DFT results

[r2SCAN+rVV10] O-precovered Ru(0001) (θ_O = 0.25 ML, hcp hollows, 2×2) with F adsorbed at 15.9 atoms/nm², 1.01 nm² surface cell (remark: a rebuilt layer, which a real surface needn't reach; this method missed its lab check on level shifts): change in work function from the unmodified surface = 2.67 eV